Compound & Theory & Remark & Activation barrier from the adsorbed reactant [eV] \\
\hline
the reaction CCHCHC* → 2 CHC* on Al/Ni-terminated NiAl(110) & optB88-vdW//rev-vdW-DF2 & the same calculation in rev-vdW-DF2 missed its lab check & 1.47 \\
CH2C* → CHC* + H* on the Al-terminated Al3Ta(110) surface & rev-vdW-DF2 & this method missed its lab check & 1.28 \\